Within BEEF-vdW, cubic double perovskite Ba2LuBiO6 is found to have a structural energy difference relative to the R-3 form of 6.89 meV per atom.